DFT results

Q: What does r2SCAN+rVV10 give for a Zr atom (bonded to 4 N, and to 2 O of the surface) of intact adsorbed Zr(NMe2)4 on pristine monoclinic ZrO₂(-111) (0.75 nm⁻² coverage) (remark: at best metastable, as a reacted form is lower)?
A: The shortest bond length Zr-N is 2.07 Å, the longest bond length Zr-N is 2.31 Å, the shortest bond length Zr-O (to the surface) is 2.19 Å, the longest bond length Zr-O (to the surface) is 2.39 Å and the height above the adsorbate-free surface's top heavy atom is 1.7 Å.